Computed values

Q: What does DFT (r2SCAN) give for DyLuO2S [P3m1] (remark: 4f levels left out)?
A: The calculated VBM–CBM gap is 3.43 eV.

Q: What does DFT (r2SCAN) give for Au4Be3 [R-3m]?
A: The cell volume per atom is 14.0 Å^3/atom.

Q: What does the Bethe-Salpeter equation (on r2SCAN's bands) give for Na2MgNb4O8 [R-3m] (gap: G0W0)?
A: The S_1 exciton binding energy (BSE) is 0.276 eV, the offset of the lowest optically bright exciton above S_1 is 34 meV, the E(first non-dark singlet) − E(S_1) is 34 meV, the first bright exciton's total oscillator strength is 2.00 per nm³, the polarization-maximized oscillator strength of the lowest bright excitonic transition is 3.0 per nm³ and the energy of the lowest singlet exciton relative to the lowest triplet is 80.8 meV.

Q: What does DFT (r2SCAN) give for MgNiO2 [R-3m]?
A: The net magnetic moment μ is 0.00 μB/atom.

Q: What does hybrid DFT (HSE06) give for YWN3 [C2/c]?
A: The heat of formation is -1.03 eV atom⁻¹.

Task: estimate the r2SCAN+rVV10 result for CdSnI6 [R3].
Answer: D_calc 5.33 g/cm^3, formation energy ΔE_cp relative to the most competing phases 29 meV atom⁻¹ and atomization energy per atom 2.18 eV atom⁻¹

Task: estimate the r2SCAN+rVV10 result for the (071) surface of Bi2Sb [Imma].
Answer: specific surface energy 0.41 J/m²

Q: What does DFT (r2SCAN) give for MnGeO4 [Pmmm]?
A: The heat of formation is -1.91 eV atom⁻¹.

Task: estimate the DFT (r2SCAN) result for Ru3Rh [R-3m].
Answer: heat of formation 0.08 eV atom⁻¹

Q: What does r2SCAN+rVV10 give for NaSc2ZrO2N2 [P6_3/mmc]?
A: The net magnetic moment μ is 0.00 μB/atom.

Task: estimate the DFT (r2SCAN) result for Mg2AlSbN4 [Pmn21].
Answer: heat of formation -0.81 eV atom⁻¹

Q: What does r2SCAN+rVV10, from the optical spectrum give for La8Ga7Si9 [P-6m2]?
A: The plasma frequency of the Drude term is 3.03 eV.